ErCo2Ge2 [I4/mmm] / r2SCAN / average Bader volume of Er 15.4 Å^3 / average Bader volume of Co 13.5 Å^3 / average Bader volume of Ge 17.5 Å^3
Zr2Pd2Al [P4/mbm] / r2SCAN / 4d-projected local density of states at the Fermi level per eV per zirconium atom 0.80 / 4d-projected local density of states at the Fermi level per eV per palladium atom 0.15 / 3p-projected local density of states at the Fermi level per eV per aluminum atom 0.40